{"compound": "MoW2Te6", "system": "sheet", "method": "WC", "remark": "doubtful: it includes the strain energy of another functional's geometry", "energy of mixing from MoTe2 and WTe2 as such sheets [meV/atom]": -1.045}
{"compound": "MoW3Te8", "system": "sheet", "method": "revPBE", "remark": "doubtful: it includes the strain energy of another functional's geometry", "energy of mixing from MoTe2 and WTe2 as such sheets [meV/atom]": -0.689}
{"compound": "WMo3Te8", "system": "two-dimensional (2D) nanosheet", "method": "PET-OMat-S (machine-learned potential)", "remark": "doubtful: the cell and its end members may not have kept one structure", "energy of mixing from MoTe2 and WTe2 as such sheets [meV/atom]": -0.903}